Calculated properties

Compound & Space group & Case & Method & Remark & Result \\
\hline
anti-ThCr2Si2-type La$_{2}$BiO$_{2}$ & - & Na atom occupying a La lattice site, 1/10 substitution & DFT-LDA & - & D(E) averaged from about 0.4 eV below to about 0.4 eV above E$_{F}$ 0.154 states/eV per atom \\
Ti$_{2}$VAu & P4/mmm & - & r2SCAN meta-GGA & - & D(E) averaged from about 0.4 eV below to about 0.4 eV above E$_{F}$ 1.104 states/eV per atom \\
Zr3NbC2N2 & R-3m & Mo substituting for Nb, 1 in 4 & HSE06 hybrid DFT & - & D(E) averaged from about 0.4 eV below to about 0.4 eV above E$_{F}$ 0.263 states/eV per atom \\
L12 VIr$_{3}$ & - & As atom occupying an Ir lattice site, 16.7% As-doped & r2SCAN+SOC & - & D(E) averaged from about 0.4 eV below to about 0.4 eV above E$_{F}$ 0.668 states/eV per atom; net magnetic moment of the simulation cell (spin only) 1.806 μ_B; highest spin magnetic moment among all atomic sites 0.993 μ_B; largest magnitude of the atomic orbital moment μ$_{L}$ 0.030 μ_B \\
Hf$_{5}$Si$_{3}$ & P6$_{3}$/mcm & Sb atom occupying a Hf lattice site (15-fold site), 1/20 substitution & DFT (PBEsol) & - & D(E) averaged from about 0.4 eV below to about 0.4 eV above E$_{F}$ 0.557 states/eV per atom \\
RhCu$_{7}$ & Fm$\bar{3}$m & neutral Cu vacancy defect (next to 12 Cu), 32 atoms per supercell & DFT (PBEsol) & doubtful: the k-mesh, or the interpolation on it, may be too coarse & D(E) averaged from about 0.4 eV below to about 0.4 eV above E$_{F}$ 0.521 states/eV per atom \\
alpha′-Ag3In & Pm-3m & Rh substituting for Ag, 1 in 24 & HSE06 hybrid DFT & doubtful: the average over energy may be far from the value at the Fermi level itself, and can even change the other way & D(E) averaged from about 0.4 eV below to about 0.4 eV above E$_{F}$ 0.290 states/eV per atom \\
YNiIn$_{2}$ & Cmcm & - & HSE06 hybrid DFT & - & D(E) averaged from about 0.4 eV below to about 0.4 eV above E$_{F}$ 0.359 states/eV per atom \\
TaWMo$_{4}$Al$_{2}$ & R$\bar{3}$m & Hf atom occupying a Ta lattice site, 1/4 substitution & r2SCAN+SOC & - & D(E) averaged from about 0.4 eV below to about 0.4 eV above E$_{F}$ 0.912 states/eV per atom \\
Laves phase Mg$_{2}$Cu$_{3}$Si & - & - & HSE06 hybrid DFT & - & D(E) averaged from about 0.4 eV below to about 0.4 eV above E$_{F}$ 0.177 states/eV per atom \\
MnCo$_{2}$Sn & Fm$\bar{3}$m & Bi atom occupying a Co lattice site, 1/16 substitution & r2SCAN meta-GGA & - & D(E) averaged from about 0.4 eV below to about 0.4 eV above E$_{F}$ 0.353 states/eV per atom; spin polarisation near the Fermi level 16.95 %; net magnetic moment of the simulation cell (spin only) 46.09 μ_B; highest spin magnetic moment among all atomic sites 3.652 μ_B \\
orthorhombic TaMo2ReSe8 & Pmm2 & - & r2SCAN+rVV10 & - & D(E) averaged from about 0.4 eV below to about 0.4 eV above E$_{F}$ 0.387 states/eV per atom; spin polarisation near the Fermi level 5.19 %; highest spin magnetic moment among all atomic sites 0.309 μ_B \\
1T-TaS$_{2}$ & P$\bar{3}$m1 & Ru atom occupying a Ta lattice site, 1/9 substitution & rVV10 & - & D(E) averaged from about 0.4 eV below to about 0.4 eV above E$_{F}$ 0.414 states/eV per atom \\
D022 VAl$_{3}$ & - & Bi atom occupying an Al lattice site (site 1 of 2), 1/27 substitution & DFT (PBEsol) & doubtful: the average over energy may be far from the value at the Fermi level itself, and can even change the other way & D(E) averaged from about 0.4 eV below to about 0.4 eV above E$_{F}$ 0.459 states/eV per atom \\
Sn3Si5Ge8 & R3m & P substituting for Ge (site 4 of 8), 4.17% P & rev-vdW-DF2 & - & D(E) averaged from about 0.4 eV below to about 0.4 eV above E$_{F}$ 0.151 states/eV per atom \\
CaLa$_{2}$Ag$_{5}$Au & Amm2 & - & vdW-DF2 & - & D(E) averaged from about 0.4 eV below to about 0.4 eV above E$_{F}$ 0.692 states/eV per atom \\